Computed values

When La6MgSn2S14 in P3 is calculated with r2SCAN, the static dielectric constant is 18.
We ran r2SCAN+U on CrTa2O6 in P21/c (remark: without LO-TO splitting) and found that its ω_max(Γ) is 863 cm⁻¹.